Crystal & Case & Theory & Remark & Factor by which the reverse reaction is faster with hydrogen than with deuterium at 125 °C & Factor by which the reverse reaction is faster with hydrogen than with deuterium at 400 °C \\
\hline
O vacancy in the vicinity of the a-InGa₃Zn₂O₈/a-HfO₂ interface & 0.1 Å into the amorphous HfO2 from interface 2, total charge +2, reaction: H in the O vacancy + H on a nearby anion → the vacancy + H2 & r²SCAN + harmonic transition-state theory & one path at one site in one model; only H's modes are counted; no tunnelling; not checked against measurements & 2.4 & 2.1 \\